formula	system	theory	remark	result
(101) face of alpha-cristobalite SiO2 carrying 4.9 hydroxyls per square nanometre as single silanols	surface O atom (bonded to H and Si, and to Fe of the adsorbate; 0.1 Å above the adsorbate-free surface's top heavy atom) beside the adsorbed product of the step O-Fe(C5H5)* + H2S → O-Fe(SH)* + CpH (earlier: FeCp2 binds at O-H and loses Cp as CpH), surface coverage 0.61 nm⁻²	r2SCAN on r2SCAN+rVV10 geometries	the product may have lower forms	Bader charge of O (ground state) -1.46 e; Bader charge of O (with the core hole, counting its charge) -0.87 e
wurtzite AlN	vacancy-Si pair (V_N–Si_Al), charge -3, spin 1/2, about Cs symmetry, nucleus: N with 4 Al at 1.80 to 2.17 Å, 2.97 Å from the atom with the most spin	DFT-HSE06	-	isotropic ¹⁴N hyperfine coupling a 6.96 MHz; axial ¹⁴N hyperfine coupling b (A∥ = a + 2b) 1.42 MHz; quadrupole coupling eQVzz/h of ¹⁴N -0.43 MHz; field-gradient asymmetry η 0.01; net spin on the atom (in its Voronoi cell) 0.029 electrons; net s spin on the atom (in its PAW sphere) 0.003 electrons
corundum (Al2O3)	Hf-F pair (Hf_Al–F_O), ground-state structure at each charge state q	DFT-HSE06	the supercell may bias an open shell's anisotropy; its two charges lie on unlike sites or axes; not checked against measurements	transition level above the valence band top at a hydrostatic volume change of -1.5% (0/-1) 6.560 eV; transition level above the valence band top at a hydrostatic volume change of +1.5% (0/-1) 6.706 eV; transition level above the valence band top at +2% biaxial strain in the (001) plane (0/-1) 6.615 eV; transition level above the valence band top at -1% strain under uniaxial stress along [100] in the most favourable orientation (0/-1) 6.550 eV; transition level above the valence band top at +1% strain under uniaxial stress along [100] in the most favourable orientation (0/-1) 6.619 eV
gaseous GeHMe	name: hydrido(methyl)germanium	binary-encounter-Bethe (BEB) theory on Hartree-Fock orbitals with an ωB97M-V threshold	this method missed its lab check	peak total electron-impact ionization cross section 7.50 Å²